- cubic BaSrZrTiO<sub>6</sub> (space group F-43m): DFT (PBE) (remark: doubtful: the cell and its end members may not have kept one structure) energy of mixing from Ba2ZrTiO6 and Sr2ZrTiO6 in the Fm-3m structure 4.922 meV/atom